Calculated properties

m-HfO<sub>2</sub>, defect pair of a Ca dopant on a Hf site and a Si dopant on a Hf site, charge -1, spin 1/2, about C1 symmetry, nucleus: O with 1 Si at 1.73 Å, 1 Hf at 2.24 Å and 1 Ca at 2.78 Å, with the most spin by r²SCAN on HSE06 geometries (remark: this charge is never the stable one; in a test radical the isotropic part was over 25% off the all-electron value) => isotropic ¹⁷O hyperfine constant A<sub>iso</sub> -92.6 MHz, anisotropic part b of the ¹⁷O hyperfine interaction (A∥ = a<sub>iso</sub> + 2b) -78.0 MHz